First-principles data

formula, case, theory, remark, result
the gas-phase reaction SiHMe3 + NH3 → SiMe3(NH2) + H2, -, transition-state theory on ωB97M(2)//PBE0-D3(BJ), not checked against measurements; the barrier from the reactants' complex may be much higher, log10 of the reaction frequency per molecule (s⁻¹) in 100 Pa of co-reactant at 200 °C -17.5; log10 of the reaction frequency per molecule (s⁻¹) in 100 Pa of co-reactant at 300 °C -14.0; log10 of the reaction frequency per molecule (s⁻¹) in 100 Pa of co-reactant at 400 °C -11.4
gas-phase reaction Si(NEt2)4 + NH3 → Si(NH2)(NEt2)3 + HNEt2, -, transition-state theory on PBE0-D3(BJ), not checked against measurements; the barrier from the reactants' complex may be much higher, log10 of the reaction frequency per molecule (s⁻¹) in 100 Pa of co-reactant at 200 °C -17.6; log10 of the reaction frequency per molecule (s⁻¹) in 100 Pa of co-reactant at 300 °C -14.2; log10 of the reaction frequency per molecule (s⁻¹) in 100 Pa of co-reactant at 400 °C -11.7
gas-phase reaction InF3 + H2S → InF2(SH) + HF, -, transition-state theory on PBE0-D3(BJ), not checked against measurements; the saddle lies below the separated products; the reactants first form a complex; the barrier from the reactants' complex may be much higher; at the collision or kT/h limit, log10 of the reaction frequency per molecule (s⁻¹) in 100 Pa of co-reactant at 400 °C 6.8
gas-phase reaction SiF4 + H2O → SiF3(OH) + HF, -, transition-state theory on CCSD(T)//PBE0-D3(BJ), not checked against measurements; the barrier from the reactants' complex may be much higher, log10 of the reaction frequency per molecule (s⁻¹) in 100 Pa of co-reactant at 200 °C -8.9; log10 of the reaction frequency per molecule (s⁻¹) in 100 Pa of co-reactant at 300 °C -6.8; log10 of the reaction frequency per molecule (s⁻¹) in 100 Pa of co-reactant at 400 °C -5.3
gas-phase reaction MoOF4 + H2 → Mo(O)HF3 + HF, -, transition-state theory on ωB97M-V//PBE0-D3(BJ), not checked against measurements, log10 of the reaction frequency per molecule (s⁻¹) in 100 Pa of co-reactant at 200 °C -14.3; log10 of the reaction frequency per molecule (s⁻¹) in 100 Pa of co-reactant at 300 °C -11.1; log10 of the reaction frequency per molecule (s⁻¹) in 100 Pa of co-reactant at 400 °C -8.8
gas-phase reaction Ga(OtBu)3 + H2S → Ga(OtBu)2(SH) + tBuOH, -, transition-state theory on ωB97M-V//PBE0-D3(BJ), not checked against measurements; the reactants first form a complex; the barrier from the reactants' complex may be much higher, log10 of the reaction frequency per molecule (s⁻¹) in 100 Pa of co-reactant at 200 °C 4.0; log10 of the reaction frequency per molecule (s⁻¹) in 100 Pa of co-reactant at 300 °C 3.7; log10 of the reaction frequency per molecule (s⁻¹) in 100 Pa of co-reactant at 400 °C 3.5
gas-phase reaction TaI5 + NH3 → TaI4(NH2) + HI, -, transition-state theory on PBE0-D3(BJ)//ωB97M-V, not checked against measurements; the barrier from the reactants' complex may be much higher, log10 of the reaction frequency per molecule (s⁻¹) in 100 Pa of co-reactant at 200 °C -0.6; log10 of the reaction frequency per molecule (s⁻¹) in 100 Pa of co-reactant at 300 °C -0.1; log10 of the reaction frequency per molecule (s⁻¹) in 100 Pa of co-reactant at 400 °C 0.3
the gas-phase reaction MoO2(tBu-amd)2 + H2 → MoO2H(tBu-amd) + HtBu-amd, "tBu-amd: N,N'-di-tert-butylacetamidinato", transition-state theory on ωB97M-V//PBE0-D3(BJ), not checked against measurements, log10 of the reaction frequency per molecule (s⁻¹) in 100 Pa of co-reactant at 200 °C -14.0; log10 of the reaction frequency per molecule (s⁻¹) in 100 Pa of co-reactant at 300 °C -10.9; log10 of the reaction frequency per molecule (s⁻¹) in 100 Pa of co-reactant at 400 °C -8.8
gas-phase reaction Ir(iPr-amd)3 + H2O → Ir(OH)(iPr-amd)2 + HiPr-amd, "iPr-amd: N,N'-diisopropylacetamidinato", transition-state theory on PBE0-D3(BJ), not checked against measurements; the saddle lies below the separated products; the barrier from the reactants' complex may be much higher, log10 of the reaction frequency per molecule (s⁻¹) in 100 Pa of co-reactant at 200 °C -7.8; log10 of the reaction frequency per molecule (s⁻¹) in 100 Pa of co-reactant at 300 °C -6.0; log10 of the reaction frequency per molecule (s⁻¹) in 100 Pa of co-reactant at 400 °C -4.8
gas-phase reaction Zn(OMe)2 + HF → ZnF(OMe) + MeOH, -, transition-state theory on PBE0-D3(BJ), not checked against measurements; the saddle lies below the separated products; the reactants first form a complex; the barrier from the reactants' complex may be much higher; at the collision or kT/h limit, log10 of the reaction frequency per molecule (s⁻¹) in 100 Pa of co-reactant at 300 °C 6.9
gas-phase reaction Zn(OtBu)2 + H2S → Zn(OtBu)(SH) + tBuOH, -, transition-state theory on ωB97M-V//PBE0-D3(BJ), not checked against measurements; the reactants first form a complex; the barrier from the reactants' complex may be much higher, log10 of the reaction frequency per molecule (s⁻¹) in 100 Pa of co-reactant at 200 °C 3.3; log10 of the reaction frequency per molecule (s⁻¹) in 100 Pa of co-reactant at 300 °C 3.1; log10 of the reaction frequency per molecule (s⁻¹) in 100 Pa of co-reactant at 400 °C 2.9
gas-phase reaction PtCp2 + H2O → PtCp(OH) + CpH, -, transition-state theory on ωB97M-V//PBE0-D3(BJ), not checked against measurements; the saddle lies below the separated products; the barrier from the reactants' complex may be much higher, log10 of the reaction frequency per molecule (s⁻¹) in 100 Pa of co-reactant at 200 °C -4.2; log10 of the reaction frequency per molecule (s⁻¹) in 100 Pa of co-reactant at 300 °C -3.1; log10 of the reaction frequency per molecule (s⁻¹) in 100 Pa of co-reactant at 400 °C -2.3
gas-phase reaction Ge(OiPr)4 + NH3 → Ge(NH2)(OiPr)3 + iPrOH, -, transition-state theory on ωB97M-V//PBE0-D3(BJ), not checked against measurements; the barrier from the reactants' complex may be much higher, log10 of the reaction frequency per molecule (s⁻¹) in 100 Pa of co-reactant at 200 °C -6.8; log10 of the reaction frequency per molecule (s⁻¹) in 100 Pa of co-reactant at 300 °C -5.2; log10 of the reaction frequency per molecule (s⁻¹) in 100 Pa of co-reactant at 400 °C -4.2
gas-phase reaction GeBr4 + HF → GeFBr3 + HBr, -, transition-state theory on r2SCAN-D4//PBE0-D3(BJ), not checked against measurements; the barrier from the reactants' complex may be much higher, log10 of the reaction frequency per molecule (s⁻¹) in 100 Pa of co-reactant at 200 °C -7.8; log10 of the reaction frequency per molecule (s⁻¹) in 100 Pa of co-reactant at 300 °C -5.8; log10 of the reaction frequency per molecule (s⁻¹) in 100 Pa of co-reactant at 400 °C -4.4
gas-phase reaction Te(OEt)2 + NH3 → Te(NH2)(OEt) + EtOH, -, transition-state theory on CCSD(T)//PBE0-D3(BJ), not checked against measurements; the barrier from the reactants' complex may be much higher, log10 of the reaction frequency per molecule (s⁻¹) in 100 Pa of co-reactant at 200 °C -6.4; log10 of the reaction frequency per molecule (s⁻¹) in 100 Pa of co-reactant at 300 °C -4.8; log10 of the reaction frequency per molecule (s⁻¹) in 100 Pa of co-reactant at 400 °C -3.7
the gas-phase reaction Co(acac)(cod) + H2 → CoH(cod) + Hacac, "acac: acetylacetonato, cod: 1,5-cyclooctadiene", transition-state theory on ωB97M(2)//PBE0-D3(BJ), not checked against measurements; the saddle lies below the separated products; a ground state's spin is unsure; oxidative addition wasn't searched, log10 of the reaction frequency per molecule (s⁻¹) in 100 Pa of co-reactant at 200 °C -10.3; log10 of the reaction frequency per molecule (s⁻¹) in 100 Pa of co-reactant at 300 °C -6.6; log10 of the reaction frequency per molecule (s⁻¹) in 100 Pa of co-reactant at 400 °C -4.7